1. Ru2NbIn (P4/mmm): DFT (r2SCAN) colour CIELAB (L*) 81, colour CIELAB (a*) -2, colour CIELAB (b*) 3, colour CIELAB (C*) 4
2. KAcSiS4 (P2_1/m): r²SCAN+rVV10 formation energy -1.73 eV per atom